Q: What does PBEsol give for Au2PdIn (space group I-4m2)?
A: The ΔEf is -0.29 eV/atom.

Q: What does rev-vdW-DF2 give for Cd3Zn2Se2Te3 (space group Imm2) (remark: doubtful: it includes the strain energy of another functional's geometry)?
A: The ΔEf is -0.46 eV/atom.

Q: What does PET-OMat-S (machine-learned potential) give for Mg3Y3IrSi2 (space group P-62m)?
A: The ΔEf is -0.65 eV/atom.

Task: estimate the TM result for NbVIr2O8 (space group Immm) (remark: doubtful: it includes the strain energy of another functional's geometry).
Answer: ΔEf -1.69 eV/atom

Q: What does BEEF-vdW give for TiNb2Ga (space group P42/mmc)?
A: The ΔEf is -0.21 eV/atom.

Q: What does PBEsol give for Pb2HfTiO6 (space group Cm)?
A: The ΔEf is -2.46 eV/atom.

Task: estimate the LDA result for NbW3Ru2C3 (space group P3m1) (remark: doubtful: it includes the strain energy of another functional's geometry).
Answer: ΔEf 0.08 eV/atom

Task: estimate the SevenNet-0+D3(BJ) (machine-learned potential) result for TlNbO4 (space group P2/c).
Answer: ΔEf -1.83 eV/atom